compound	case	theory	remark	(+1/0) charge transition level above the VBM of 4H-SiC [eV]	(0/-1) charge transition level above the VBM of 4H-SiC [eV]
N substituting for C close to the interface between SiO2 and 4H-SiC(11-20)	2.4 Å from interface 1, 4H-SiC side	HSE06 hybrid DFT	one site in one model; this method missed its lab check	1.74	1.98